Computed values

Q: What does PBE+D3 give for the (112̄0) surface plane of Al₂NP (R3m) (8.6 Å slab) (remark: doubtful: it includes the strain energy of another functional's geometry)?
A: The surface energy is 0.6 J/m².

Q: What does LDA give for the (100) surface plane of marcasite-type NiSb₂ (13.1 Å slab) (remark: doubtful: it includes the strain energy of another functional's geometry)?
A: The surface energy is 1.4 J/m².